MgBeTe₂ (space group #26) | r2SCAN+rVV10 | magnetization M: 0.0 μB/atom
Tc₂MnPd₃ (space group #189), neutral Mn vacancy | r²SCAN | change in net spin moment caused by a single vacancy: 4.19 μ_B
CaY₇SbSi₃O₂₀ (space group #1) | r²SCAN | density: 4.50 g/cm3 | cohesive energy per atom: 6.65 eV per atom
Y3RhSb3 (space group P3m1) | r²SCAN | theoretical E_g: 0.0 eV
Y2Si2Sb (space group R-3m) | r²SCAN | atomic volume: 23 Å³ per atom
LaRhO3 (space group Pnma) | HSE | theoretical direct band gap: 2.15 eV | theoretical E_gap with SO coupling: 2.13 eV | density: 7.79 g/cm3 | decomposition energy (negative if stable): -98 meV/atom; vs expt.: band gap 1.6 eV, band gap 1.6 eV (perovskite, approximate value), density 7.866 g/cm³ (perovskite, from unit-cell volume)
Ni₂SiP (space group #62), spin-restricted | r²SCAN | density: 5.93 g/cm3 | cohesive energy per atom: 4.74 eV per atom | density of states at the Fermi level: 0.498 per eV per atom
Hf₆Ga₃Ge₆SiTe₂ (space group #44) | r2SCAN+rVV10 | density: 9.73 g/cm3 | decomposition energy (negative if stable): 26 meV/atom | cohesive energy per atom: 5.24 eV per atom | density of states at the Fermi level: 0.29 per eV per atom
BaHgSe₂ (space group #29) | r2SCAN+rVV10 | B_0: 24 GPa
MgZn4S5 (space group I-4m2) | r²SCAN | B_0: 74 GPa
Mg3ZnSe4 (space group I-42m) | r2SCAN+rVV10 | density: 3.75 g/cm3 | decomposition energy (negative if stable): 29 meV/atom | cohesive energy per atom: 3.53 eV per atom
La9Gd3OCl34 (space group Pm) | r²SCAN | density: 3.91 g/cm3 | decomposition energy (negative if stable): 34 meV/atom | cohesive energy per atom: 4.77 eV per atom
Tl4V2O7 (space group P-3m1) | HSE | theoretical direct band gap: 3.30 eV | theoretical E_gap with SO coupling: 3.03 eV
C₅H₆O₂N₂ (space group #72) | HSE | theoretical direct band gap: 4.48 eV
(0001)-oriented CuTe surface (space group #156) | RPBE | ΔE_H (RPBE): -0.06 eV
ordered MgSn₀.₅Si₀.₅N₂ (space group #7), Mg-site Li | the study of a defect (r2SCAN, against HSE06's band edges, with one trapped carrier's self-interaction removed) | ΔH_f of the defect at E_F = E_VBM + E_g/2 in its most favorable growth limit: 1.32 eV
Hf3Au2N2 (space group Pmmn) | r²SCAN | magnetization M: 0.0 μB/atom
Li2Pd2Be (space group R-3m), (0001) surface | r²SCAN | surface energy σ: 0.7 J/m²
Sc₂Nb₂F₁₃ (space group #2) | HSE | theoretical direct band gap: 0.68 eV
ZnAl₂As₂Te (space group #29) | HSE | theoretical E_g: 2.4 eV
(101̄2)-oriented Sc₃NiPt₂ surface (space group #164), spin-restricted | r²SCAN | surface energy σ: 1.3 J/m²
Sr₂NbO₄ (space group #139) | r2SCAN+rVV10 | ΔH_f: -3.1 eV per atom
VCoP (space group #189) | r²SCAN | G: 142 GPa | Young's modulus: 352 GPa
InF₃ (space group #62) | r2SCAN+rVV10 | magnetization M: 0.0 μB/atom
Cs₄Ta₂Ni₃Zn₂As₇ (space group #6) | r2SCAN+rVV10 | density: 6.13 g/cm3 | decomposition energy (negative if stable): 32 meV/atom | cohesive energy per atom: 3.82 eV per atom | density of states at the Fermi level: 0.23 per eV per atom
Ag₁₃Ta₁₂N₁₁ (space group #187) | r²SCAN | atomic volume: 13 Å³ per atom
Ca₃MgSe₄ (space group #221), compare: mixture | PBEsol against the same mixture relaxed again | PBEsol energy relative to the mixture of competing phases: 37 meV/atom
Ca₄V₂O₉ (space group #14) | r2SCAN+U | magnetization M: 0.0 μB/atom
KTi6O4N4 (space group P21/m), (001) surface, slab: large | RPBE | E_ads of CO (RPBE): -0.27 eV
RaSiN₂ (space group #122) | r2SCAN+D4 | density: 7.79 g/cm3
Cs₃AgCu₂Te₂S (space group #63) | r2SCANh | ΔH_f: -0.8 eV per atom
ordered Na₀.₇₅Li₀.₂₅CdAlP₂ (space group #1) | an optimally tuned hybrid (PBE-based) | tuned short-range Fock exchange fraction α: 22.5 % | ⟨r²⟩ − ⟨r⟩² of the Wannier function used for tuning: 3.35 Å²